Relaxed structures from a DFT study of interstitial O near the interface of SiO2 on the polar faces of 4H-SiC (model 3)

They can include metastable forms and reference structures, such as a clean host or a free molecule. Learned potentials proposed many of the starting structures, and made any amorphous part.

A periodic cell (C91H8O63Si119), relaxed in r2SCAN:
281
Lattice="11.0972 0 0 -0.4268 11.089 0 -0.2774 0.1456 26.3739" pbc="T T T"
C 4.126 4.5 0.602
C 3.276 7.488 0.583
C 0.041 0.056 0.742
C 8.036 0.792 0.663
C 5.032 1.529 0.693
C 1.962 2.188 0.747
C 10.133 3.016 0.723
C 7.138 3.768 0.669
C 1.157 5.225 0.739
C 5.511 9.649 0.671
C 9.3 5.971 0.785
C 6.315 6.713 0.755
C 0.336 8.177 0.786
C 8.513 8.985 0.813
C 2.418 10.414 0.836
Si 3.719 2.756 1.23
Si 9.774 1.267 1.268
Si 6.741 2.031 1.302
Si 0.729 3.501 1.33
Si 8.851 4.246 1.314
Si 5.853 4.985 1.299
Si 2.869 5.743 1.261
Si 8.032 7.207 1.338
Si 5.015 7.945 1.295
Si 4.192 10.888 1.276
Si -0.102 6.46 1.361
Si 2.032 8.661 1.368
Si 10.232 9.45 1.4
Si 7.177 10.188 1.361
Si 1.628 0.547 1.614
C 9.732 1.279 3.195
C 6.731 2.024 3.194
C 3.726 2.763 3.161
C 0.75 3.501 3.225
C 8.857 4.24 3.21
C 5.862 4.983 3.19
C 2.888 5.733 3.175
C -0.095 6.462 3.246
C 8.019 7.219 3.225
C 5.013 7.944 3.194
C 7.169 10.166 3.235
C 4.172 10.89 3.194
C 2.043 8.668 3.257
C 10.18 9.428 3.279
C 1.618 0.546 3.405
Si 6.305 0.301 3.844
Si 8.442 2.512 3.833
Si 5.441 3.258 3.816
Si 2.462 4.003 3.824
Si 7.579 5.478 3.833
Si 4.587 6.218 3.829
Si 6.727 8.435 3.845
Si 3.348 1.05 3.881
Si 0.314 1.795 3.902
Si 10.568 4.738 3.856
Si 1.613 6.946 3.868
Si 9.729 7.698 3.875
Si 3.746 9.171 3.858
Si 0.771 9.888 3.941
Si 8.882 10.655 3.868
C 6.306 0.296 5.74
C 8.44 2.514 5.734
C 5.447 3.258 5.719
C 2.467 4.001 5.731
C 7.581 5.478 5.732
C 4.592 6.219 5.729
C 6.725 8.43 5.741
C 3.335 1.046 5.77
C 0.325 1.789 5.783
C 10.575 4.74 5.752
C 1.614 6.952 5.763
C 9.723 7.697 5.767
C 3.745 9.175 5.756
C 0.765 9.902 5.816
C 8.872 10.649 5.763
Si 1.616 0.554 6.404
Si 9.717 1.287 6.383
Si 6.728 2.024 6.351
Si 3.747 2.774 6.37
Si 0.762 3.515 6.382
Si 8.866 4.246 6.358
Si 5.871 4.986 6.352
Si 2.892 5.722 6.375
Si -0.094 6.465 6.388
Si 8.011 7.202 6.369
Si 5.019 7.938 6.374
Si 2.046 8.671 6.41
Si 10.146 9.417 6.411
Si 7.16 10.15 6.373
Si 4.177 10.895 6.386
C 6.725 2.018 8.236
C 8.872 4.252 8.243
C 5.869 4.986 8.242
C 1.612 0.555 8.298
C 9.72 1.282 8.261
C 3.741 2.772 8.255
C 0.767 3.515 8.272
C 2.888 5.725 8.267
C -0.09 6.475 8.28
C 8.016 7.205 8.255
C 5.016 7.935 8.266
C 2.041 8.676 8.301
C 10.148 9.421 8.302
C 7.162 10.142 8.264
C 4.17 10.892 8.271
Si 7.159 3.749 8.845
Si 10.996 0.059 8.929
Si 8.012 0.784 8.87
Si 5.01 1.536 8.883
Si 2.046 2.285 8.92
Si 10.151 3.009 8.873
Si 4.157 4.49 8.892
Si 1.183 5.242 8.912
Si 9.298 5.984 8.89
Si 6.313 6.714 8.879
Si 3.313 7.44 8.926
Si 0.332 8.196 8.942
Si 8.446 8.916 8.927
Si 5.451 9.659 8.896
Si 2.466 10.404 8.923
C 8.007 0.771 10.744
C 10.152 3.004 10.749
C 7.161 3.745 10.713
C -0.106 0.068 10.838
C 5 1.533 10.773
C 2.049 2.293 10.829
C 4.148 4.49 10.785
C 1.175 5.248 10.811
C 9.309 5.992 10.783
C 6.319 6.716 10.762
C 3.304 7.436 10.837
C 8.458 8.906 10.844
C 5.452 9.651 10.788
C 2.465 10.408 10.821
C 0.337 8.209 10.857
Si 6.725 2.011 11.316
Si 8.878 4.249 11.316
Si 5.878 4.982 11.315
Si 1.614 0.564 11.443
Si 9.677 1.305 11.415
Si 0.742 3.523 11.411
Si 5.027 7.921 11.41
Si 7.166 10.141 11.406
Si 4.182 10.89 11.417
Si 3.764 2.781 11.476
Si 2.871 5.705 11.474
Si -0.09 6.482 11.467
Si 8.015 7.17 11.47
Si 2.045 8.696 11.486
Si 10.157 9.438 11.509
C 6.717 1.979 13.141
C 8.9 4.265 13.137
C 5.861 4.986 13.128
C 1.617 0.598 13.326
C 9.633 1.325 13.323
C 0.712 3.532 13.291
C 5.025 7.888 13.291
C 7.17 10.118 13.283
C 4.205 10.877 13.315
C 2.86 5.682 13.428
C -0.073 6.493 13.388
C 8.006 7.134 13.432
C 2.06 8.719 13.409
C 3.796 2.787 13.457
C 10.169 9.466 13.463
Si 6.35 0.306 13.839
Si 0.251 1.811 13.838
Si 3.37 1.03 13.934
Si 8.293 2.663 13.868
Si 5.651 3.304 13.909
Si 10.508 4.765 13.889
Si 7.534 5.272 13.902
Si 4.627 6.132 13.859
Si 6.717 8.394 13.913
Si 2.39 3.923 14.043
Si 1.641 6.996 14.033
Si 9.719 7.701 14.036
Si 3.808 9.147 13.958
Si 8.829 10.693 13.966
Si 0.81 10.001 14.063
C 7.17 3.739 15.124
O 0.089 1.888 15.449
O 6.539 0.398 15.475
O 10.187 4.819 15.517
O 4.834 5.871 15.463
H 9.734 7.69 15.52
O 6.573 8.452 15.549
O 3.431 0.855 15.559
O 4.017 9.061 15.608
O 8.661 10.822 15.611
O 2.053 3.643 15.675
O 1.762 7.182 15.669
O 1.016 10.25 15.708
H 7.181 3.734 16.209
Si 7.782 0.127 16.482
Si 1.015 2.657 16.522
Si 5.313 8.715 16.54
Si 2.396 0.169 16.599
Si 10.481 4.877 17.104
Si 4.644 5.939 17.056
Si 1.841 6.727 17.222
O 1.696 1.449 17.337
O 7.963 1.448 17.392
O 0.011 3.442 17.518
O 3.103 5.758 17.455
O 0.52 5.913 17.489
O 5.101 7.428 17.491
O 5.608 9.965 17.589
O 7.093 9.985 17.573
O 5.473 4.779 17.782
O 2.707 10.525 17.82
O 9.286 5.462 18.033
O 1.854 7.813 18.422
Si 7.652 1.744 18.942
O 7.072 3.243 19.101
Si 5.71 4.1 19.228
Si 9.62 6.248 19.445
O 10.516 7.62 19.429
Si 2.56 10.527 19.434
O 6.579 0.732 19.638
O 4.46 3.156 19.633
Si 0.92 8.192 19.712
O 9.046 1.628 19.763
O 1.136 9.808 19.819
O 3.801 9.614 19.943
O 8.175 6.653 20.022
O 3.037 0.933 20.074
O 10.427 5.15 20.343
O 5.918 5.258 20.331
O 5.892 7.889 20.483
Si 3.842 2.164 20.767
Si 6.758 6.562 20.782
Si 4.789 8.942 21.028
Si 6.311 0.611 21.247
O 1.389 7.611 21.162
Si 9.083 1.686 21.374
O 5.044 1.526 21.645
O 5.618 10.171 21.703
O 2.932 3.036 21.775
O 9.444 3.174 21.844
Si 10.367 4.493 21.817
O 10.145 0.643 21.992
O 7.627 1.238 21.953
O 2.829 5.692 22.092
O 3.851 8.124 22.055
Si 2.5 7.27 22.292
O 0.708 4.163 22.446
O 7.088 6.388 22.365
Si 2.311 4.255 22.629
O 9.633 5.568 22.753
O 8.746 9.634 23.252
Si 8.247 6 23.415
Si 9.509 11.054 23.436
O 2.033 7.592 23.85
O -0.12 11.02 24.112
O 2.709 4.196 24.215
O 8.664 7.276 24.297
Si 8.062 8.741 24.417
O 9.036 0.832 24.453
O 7.77 4.913 24.485
O 6.455 8.622 24.519
O 5.282 4.129 24.606
O 7.151 2.433 24.657
O 3.964 9.118 24.684
O 5.965 11.107 24.66
O 4.093 6.41 24.76
Si 3.177 7.734 25.046
Si 3.924 4.827 25.109
Si 7.6 0.994 25.181
Si 6.764 3.88 25.189
Si 5.39 9.68 25.188
Si 0.827 0.394 25.559
O 1.368 1.969 25.7
O 8.55 9.434 25.787
O 1.751 10.55 25.785
H 4.761 1.657 25.968
H 9.889 3.185 25.998
H 0.827 5.364 26.014
H 6.057 6.857 26.033
H 9.056 6.133 26.069
H 0.058 8.334 26.062

A periodic cell (C91H8O63Si119, charge +1, net moment 1 μB), relaxed in r2SCAN:
281
Lattice="11.0972 0 0 -0.4268 11.089 0 -0.2774 0.1456 26.3739" pbc="T T T"
C 4.129 4.498 0.596
C 3.279 7.489 0.576
C 0.039 0.049 0.735
C 8.036 0.786 0.656
C 5.034 1.527 0.685
C 1.968 2.171 0.728
C 10.135 3.008 0.716
C 7.14 3.764 0.662
C 1.163 5.216 0.731
C 6.316 6.709 0.747
C 5.513 9.646 0.665
C 9.302 5.965 0.777
C 0.338 8.171 0.775
C 8.513 8.979 0.802
C 2.422 10.419 0.819
Si 3.726 2.758 1.224
Si 9.767 1.262 1.265
Si 6.744 2.029 1.295
Si 0.723 3.5 1.33
Si 8.849 4.243 1.308
Si 5.855 4.982 1.292
Si 2.872 5.742 1.256
Si 8.031 7.202 1.33
Si 5.016 7.943 1.289
Si 4.2 10.887 1.273
Si -0.104 6.453 1.355
Si 2.029 8.653 1.364
Si 10.226 9.441 1.395
Si 7.176 10.184 1.356
Si 1.613 0.539 1.616
C 9.734 1.273 3.19
C 6.732 2.019 3.187
C 3.727 2.758 3.153
C 0.754 3.494 3.217
C 8.861 4.234 3.204
C 5.865 4.978 3.184
C 2.89 5.73 3.169
C -0.091 6.457 3.239
C 8.022 7.213 3.218
C 5.015 7.939 3.188
C 2.045 8.667 3.248
C 7.171 10.16 3.229
C 4.174 10.887 3.189
C 10.182 9.423 3.272
C 1.619 0.54 3.401
Si 6.306 0.296 3.841
Si 8.442 2.508 3.83
Si 5.443 3.255 3.812
Si 2.466 4.001 3.821
Si 7.58 5.473 3.83
Si 4.59 6.214 3.825
Si 6.728 8.43 3.841
Si 3.351 1.046 3.878
Si 0.312 1.791 3.902
Si 10.567 4.735 3.853
Si 1.615 6.942 3.864
Si 9.728 7.693 3.871
Si 3.75 9.167 3.854
Si 0.77 9.882 3.941
Si 8.881 10.65 3.866
C 6.308 0.29 5.735
C 8.443 2.509 5.729
C 5.449 3.253 5.713
C 2.47 3.997 5.725
C 10.579 4.735 5.745
C 7.584 5.472 5.727
C 4.595 6.213 5.723
C 6.728 8.424 5.736
C 3.337 1.041 5.765
C 0.327 1.784 5.779
C 1.617 6.948 5.756
C 9.725 7.691 5.762
C 3.747 9.17 5.75
C 0.767 9.897 5.812
C 8.875 10.643 5.758
Si 6.73 2.017 6.349
Si 5.874 4.98 6.349
Si 1.62 0.549 6.403
Si 9.719 1.28 6.382
Si 3.75 2.768 6.368
Si 0.766 3.51 6.381
Si 8.87 4.24 6.356
Si 2.896 5.717 6.372
Si -0.089 6.46 6.386
Si 8.014 7.196 6.367
Si 5.023 7.932 6.371
Si 2.05 8.666 6.409
Si 10.149 9.411 6.41
Si 7.163 10.144 6.371
Si 4.18 10.889 6.383
C 6.727 2.013 8.231
C 3.743 2.767 8.25
C 8.875 4.247 8.238
C 5.871 4.981 8.237
C 1.615 0.55 8.295
C 9.723 1.277 8.257
C 0.77 3.511 8.268
C 2.89 5.721 8.262
C -0.088 6.47 8.275
C 8.018 7.2 8.251
C 5.019 7.93 8.261
C 2.043 8.672 8.296
C 10.15 9.416 8.299
C 7.164 10.136 8.26
C 4.172 10.887 8.266
Si 7.162 3.743 8.844
Si 10.999 0.053 8.93
Si 8.015 0.777 8.869
Si 5.013 1.529 8.882
Si 2.049 2.279 8.921
Si 10.155 3.003 8.873
Si 4.16 4.483 8.891
Si 1.187 5.236 8.912
Si 9.302 5.979 8.89
Si 6.316 6.708 8.878
Si 3.317 7.434 8.926
Si 0.336 8.19 8.943
Si 8.45 8.91 8.928
Si 5.454 9.652 8.896
Si 2.469 10.398 8.923
C 8.009 0.766 10.741
C 10.154 2.999 10.746
C 7.163 3.74 10.709
C -0.104 0.063 10.835
C 5.002 1.528 10.769
C 2.051 2.288 10.826
C 4.15 4.486 10.781
C 1.177 5.243 10.808
C 9.311 5.987 10.78
C 6.322 6.712 10.758
C 3.306 7.431 10.833
C 8.461 8.901 10.841
C 5.454 9.646 10.784
C 2.466 10.404 10.818
C 0.339 8.204 10.854
Si 6.725 2.008 11.317
Si 8.879 4.246 11.317
Si 5.878 4.979 11.315
Si 1.615 0.56 11.445
Si 9.678 1.301 11.417
Si 0.743 3.519 11.413
Si 5.028 7.917 11.411
Si 7.166 10.136 11.408
Si 4.183 10.887 11.419
Si 3.765 2.778 11.478
Si 2.872 5.701 11.476
Si -0.089 6.478 11.47
Si 8.016 7.166 11.472
Si 2.046 8.693 11.487
Si 10.159 9.434 11.512
C 6.72 1.973 13.139
C 8.902 4.259 13.134
C 5.864 4.98 13.126
C 1.619 0.594 13.324
C 9.635 1.319 13.321
C 0.714 3.527 13.288
C 5.027 7.882 13.288
C 7.173 10.112 13.281
C 4.208 10.872 13.312
C 2.863 5.677 13.424
C -0.07 6.488 13.387
C 8.009 7.128 13.43
C 2.062 8.715 13.405
C 3.799 2.781 13.453
C 10.172 9.461 13.461
Si 6.352 0.301 13.841
Si 0.252 1.807 13.841
Si 3.372 1.025 13.936
Si 8.294 2.66 13.871
Si 5.652 3.3 13.91
Si 10.509 4.76 13.892
Si 7.535 5.267 13.904
Si 4.629 6.127 13.862
Si 6.718 8.389 13.916
Si 2.392 3.918 14.043
Si 1.645 6.993 14.034
Si 9.72 7.696 14.038
Si 3.81 9.143 13.959
Si 8.831 10.688 13.969
Si 0.812 9.997 14.065
C 7.171 3.735 15.123
O 0.089 1.888 15.45
O 6.544 0.393 15.473
O 10.179 4.809 15.514
O 4.836 5.861 15.461
H 9.734 7.685 15.521
O 6.572 8.443 15.548
O 3.435 0.848 15.557
O 4.021 9.059 15.605
O 8.663 10.816 15.61
O 2.056 3.637 15.67
O 1.772 7.186 15.664
O 1.019 10.247 15.706
H 7.181 3.73 16.208
Si 7.785 0.12 16.485
Si 1.018 2.655 16.524
Si 5.313 8.71 16.543
Si 2.4 0.164 16.602
Si 10.478 4.875 17.103
Si 4.639 5.932 17.056
Si 1.84 6.727 17.218
O 1.7 1.446 17.334
O 7.965 1.442 17.392
O 3.097 5.749 17.446
O 0.02 3.445 17.518
O 0.509 5.926 17.466
O 5.094 7.423 17.489
O 5.611 9.962 17.588
O 7.097 9.974 17.571
O 5.47 4.774 17.782
O 2.709 10.519 17.821
O 9.284 5.455 18.033
O 1.856 7.809 18.42
Si 7.652 1.742 18.941
O 7.069 3.239 19.097
Si 5.707 4.096 19.229
Si 9.619 6.244 19.443
O 10.516 7.615 19.425
Si 2.561 10.522 19.436
O 6.584 0.726 19.639
O 4.457 3.153 19.636
Si 0.919 8.188 19.708
O 9.048 1.633 19.761
O 1.138 9.803 19.819
O 3.803 9.611 19.944
O 8.176 6.649 20.023
O 3.038 0.928 20.076
O 10.428 5.146 20.341
O 5.918 5.253 20.332
O 5.891 7.885 20.482
Si 3.845 2.158 20.768
Si 6.758 6.558 20.779
Si 4.79 8.938 21.028
Si 6.315 0.605 21.247
O 1.389 7.602 21.158
Si 9.083 1.687 21.371
O 5.048 1.521 21.646
O 5.62 10.165 21.708
O 2.935 3.025 21.782
Si 10.368 4.49 21.814
O 9.443 3.172 21.852
O 10.15 0.645 21.988
O 7.633 1.228 21.957
O 2.835 5.686 22.094
O 3.851 8.122 22.058
Si 2.502 7.264 22.283
O 0.709 4.159 22.447
O 7.089 6.387 22.365
Si 2.311 4.249 22.623
O 9.64 5.567 22.755
O 8.743 9.63 23.246
Si 8.252 5.998 23.407
Si 9.507 11.048 23.422
O 2.034 7.584 23.847
O -0.12 11.005 24.107
O 2.706 4.193 24.216
O 8.665 7.271 24.3
Si 8.062 8.734 24.408
O 9.046 0.822 24.458
O 7.775 4.914 24.485
O 6.455 8.618 24.52
O 5.283 4.119 24.603
O 7.16 2.43 24.653
O 3.959 9.12 24.685
O 5.965 11.107 24.657
O 4.103 6.407 24.76
Si 3.182 7.728 25.031
Si 3.926 4.823 25.096
Si 7.605 0.99 25.17
Si 6.768 3.877 25.177
Si 5.39 9.678 25.177
Si 0.811 0.385 25.55
O 1.382 1.958 25.704
O 8.552 9.429 25.782
O 1.764 10.576 25.786
H 4.764 1.654 25.959
H 9.89 3.179 25.991
H 0.833 5.353 26.005
H 6.058 6.854 26.026
H 9.056 6.128 26.061
H 0.056 8.326 26.051

A periodic cell (C91H8O63Si119, net moment 2 μB), relaxed in r2SCAN:
281
Lattice="11.0972 0 0 -0.4268 11.089 0 -0.2774 0.1456 26.3739" pbc="T T T"
C 4.12 4.499 0.596
C 3.271 7.487 0.576
C 0.034 0.054 0.734
C 8.029 0.79 0.658
C 5.026 1.528 0.686
C 1.956 2.183 0.737
C 10.127 3.013 0.716
C 7.131 3.766 0.665
C 1.152 5.222 0.732
C 6.309 6.71 0.748
C 5.506 9.648 0.664
C 9.295 5.968 0.779
C 0.33 8.174 0.778
C 8.507 8.984 0.806
C 2.412 10.413 0.825
Si 3.714 2.755 1.222
Si 9.767 1.264 1.26
Si 6.735 2.029 1.295
Si 0.722 3.5 1.323
Si 8.844 4.244 1.307
Si 5.846 4.983 1.292
Si 2.864 5.742 1.253
Si 8.026 7.205 1.329
Si 5.009 7.943 1.286
Si 4.187 10.886 1.268
Si -0.108 6.457 1.354
Si 2.026 8.658 1.36
Si 10.225 9.447 1.392
Si 7.17 10.186 1.354
Si 1.618 0.544 1.607
C 9.728 1.276 3.189
C 6.725 2.021 3.187
C 3.721 2.76 3.154
C 0.746 3.498 3.217
C 8.853 4.236 3.204
C 5.857 4.98 3.184
C 2.883 5.731 3.168
C -0.099 6.459 3.24
C 8.015 7.216 3.218
C 5.008 7.941 3.187
C 2.038 8.666 3.249
C 7.164 10.162 3.229
C 4.167 10.888 3.187
C 10.175 9.425 3.272
C 1.612 0.543 3.398
Si 6.299 0.298 3.837
Si 8.437 2.509 3.826
Si 5.435 3.256 3.809
Si 2.457 4.001 3.818
Si 10.562 4.736 3.85
Si 7.574 5.475 3.827
Si 4.582 6.215 3.822
Si 6.721 8.432 3.837
Si 3.343 1.048 3.874
Si 0.309 1.793 3.896
Si 1.609 6.944 3.861
Si 9.723 7.696 3.868
Si 3.742 9.168 3.85
Si 0.766 9.885 3.935
Si 8.877 10.652 3.862
C 6.301 0.292 5.732
C 8.436 2.51 5.727
C 5.442 3.254 5.712
C 2.463 3.998 5.724
C 10.572 4.737 5.745
C 7.577 5.473 5.725
C 4.587 6.214 5.721
C 6.722 8.425 5.734
C 3.741 9.171 5.748
C 3.33 1.043 5.763
C 0.321 1.785 5.777
C 1.611 6.949 5.756
C 9.719 7.693 5.76
C 0.762 9.899 5.809
C 8.869 10.646 5.755
Si 6.724 2.019 6.345
Si 5.867 4.981 6.346
Si 1.613 0.551 6.399
Si 9.713 1.282 6.378
Si 3.743 2.771 6.365
Si 0.759 3.512 6.379
Si 8.863 4.241 6.353
Si 2.889 5.718 6.37
Si -0.096 6.461 6.383
Si 8.008 7.197 6.363
Si 5.016 7.933 6.367
Si 2.043 8.667 6.405
Si 10.144 9.413 6.405
Si 7.157 10.146 6.365
Si 4.173 10.891 6.378
C 6.721 2.015 8.228
C 3.736 2.769 8.248
C 8.87 4.246 8.236
C 5.864 4.982 8.235
C 8.013 7.199 8.247
C 1.608 0.552 8.292
C 9.717 1.278 8.253
C 0.763 3.511 8.267
C 2.884 5.721 8.261
C -0.092 6.471 8.274
C 5.012 7.929 8.256
C 2.038 8.672 8.294
C 10.146 9.417 8.294
C 7.158 10.137 8.254
C 4.165 10.889 8.261
Si 7.156 3.746 8.842
Si 10.992 0.054 8.928
Si 8.009 0.779 8.864
Si 5.007 1.531 8.878
Si 2.043 2.28 8.919
Si 10.149 3.002 8.873
Si 4.155 4.485 8.891
Si 1.182 5.237 8.912
Si 9.297 5.977 8.887
Si 6.31 6.708 8.874
Si 3.31 7.434 8.923
Si 0.331 8.192 8.941
Si 8.445 8.91 8.92
Si 5.446 9.653 8.887
Si 2.462 10.399 8.919
C 8.003 0.766 10.733
C 10.148 2.997 10.748
C 7.158 3.745 10.707
C -0.112 0.064 10.833
C 4.995 1.531 10.763
C 2.045 2.289 10.825
C 4.144 4.487 10.783
C 1.174 5.243 10.81
C 9.31 5.983 10.775
C 6.316 6.711 10.753
C 3.299 7.431 10.831
C 8.457 8.898 10.828
C 5.443 9.646 10.769
C 2.459 10.405 10.813
C 0.334 8.206 10.854
Si 6.72 2.01 11.312
Si 8.873 4.244 11.322
Si 5.872 4.981 11.319
Si 1.607 0.56 11.444
Si 9.668 1.296 11.423
Si 0.737 3.519 11.416
Si 5.023 7.919 11.405
Si 7.156 10.134 11.393
Si 4.178 10.889 11.415
Si 3.76 2.779 11.479
Si 2.87 5.703 11.482
Si -0.093 6.48 11.469
Si 8.014 7.163 11.462
Si 2.043 8.696 11.491
Si 10.149 9.436 11.515
C 6.715 1.977 13.125
C 8.901 4.252 13.141
C 5.857 4.981 13.132
C 7.159 10.1 13.244
C 1.612 0.593 13.322
C 9.623 1.313 13.327
C 0.71 3.526 13.29
C 5.025 7.883 13.276
C 4.204 10.877 13.297
C 2.863 5.679 13.438
C -0.071 6.49 13.383
C 8.013 7.119 13.405
C 2.065 8.719 13.411
C 3.794 2.782 13.453
C 10.161 9.463 13.46
Si 0.24 1.802 13.842
Si 6.358 0.302 13.852
Si 3.37 1.022 13.931
Si 8.28 2.648 13.886
Si 5.651 3.295 13.911
Si 10.506 4.763 13.896
Si 7.531 5.264 13.908
Si 4.632 6.14 13.876
Si 6.725 8.383 13.891
Si 1.64 6.999 14.038
Si 9.713 7.698 14.032
Si 3.824 9.155 13.963
Si 8.786 10.678 13.992
Si 2.387 3.918 14.05
Si 0.802 9.998 14.067
C 7.165 3.732 15.127
O 6.576 0.402 15.434
O 0.085 1.882 15.45
O 10.196 4.829 15.521
O 4.86 5.92 15.479
H 9.719 7.679 15.514
O 6.627 8.387 15.518
O 3.423 0.854 15.552
O 4.083 9.088 15.596
O 8.543 10.761 15.591
O 2.046 3.64 15.677
O 1.744 7.197 15.67
O 1.016 10.248 15.706
H 7.171 3.708 16.212
Si 1.006 2.651 16.527
Si 5.407 8.796 16.535
Si 2.396 0.167 16.6
Si 7.233 10.949 16.659
Si 10.491 4.883 17.112
Si 4.68 6.031 17.077
Si 1.844 6.751 17.227
O 1.696 1.447 17.337
O 7.77 1.323 17.416
O 5.945 10.05 17.361
O -0.001 3.436 17.517
O 3.137 5.828 17.458
O 0.554 5.89 17.499
O 5.128 7.526 17.506
O 5.491 4.86 17.813
O 8.164 9.982 17.769
O 2.708 10.527 17.819
O 9.297 5.483 18.029
O 1.831 7.844 18.418
Si 7.57 1.698 18.943
O 7.034 3.224 19.097
Si 5.704 4.122 19.237
Si 9.615 6.265 19.446
O 10.508 7.635 19.432
Si 2.575 10.532 19.432
O 4.442 3.19 19.647
O 6.504 0.715 19.698
Si 0.906 8.216 19.713
O 8.976 1.613 19.76
O 1.15 9.826 19.837
O 3.819 9.614 19.93
O 8.171 6.656 20.031
O 3.062 0.937 20.074
O 10.421 5.163 20.346
O 5.923 5.261 20.362
O 5.897 7.908 20.51
Si 3.839 2.182 20.774
Si 6.757 6.574 20.794
Si 4.78 8.95 21.043
O 1.367 7.619 21.163
Si 6.272 0.62 21.303
Si 9.045 1.686 21.362
O 5.022 1.564 21.696
O 2.898 3.037 21.77
O 9.416 3.177 21.827
Si 10.346 4.489 21.81
O 5.563 10.181 21.768
O 10.126 0.659 21.984
O 7.608 1.231 21.991
O 2.799 5.692 22.094
O 3.829 8.119 22.051
Si 2.478 7.272 22.286
O 7.086 6.411 22.381
O 0.681 4.155 22.458
Si 2.283 4.253 22.626
O 9.623 5.562 22.76
O 8.742 9.638 23.248
Si 8.244 6.007 23.42
Si 9.5 11.062 23.422
O 2.02 7.593 23.852
O -0.127 11.023 24.1
O 2.694 4.195 24.214
O 8.671 7.28 24.307
Si 8.063 8.743 24.411
O 9.038 0.829 24.461
O 7.758 4.926 24.495
O 6.456 8.623 24.521
O 5.271 4.12 24.603
O 7.153 2.437 24.656
O 3.96 9.116 24.68
O 5.959 11.111 24.66
O 4.088 6.407 24.755
Si 3.171 7.731 25.035
Si 3.913 4.824 25.098
Si 7.598 0.995 25.174
Si 6.756 3.881 25.183
Si 5.386 9.679 25.179
Si 0.816 0.392 25.547
O 1.364 1.966 25.696
O 8.547 9.439 25.784
O 1.745 10.554 25.778
H 4.756 1.656 25.961
H 9.883 3.182 25.991
H 0.823 5.361 26.007
H 6.051 6.855 26.026
H 9.051 6.13 26.064
H 0.051 8.33 26.054
